formula, space group, method, formation energy [eV per atom]
CsKO2, P-62m, r²SCAN+rVV10, -1.2
V5C3H2, "C2/m, No. 12", r2SCAN, -0.5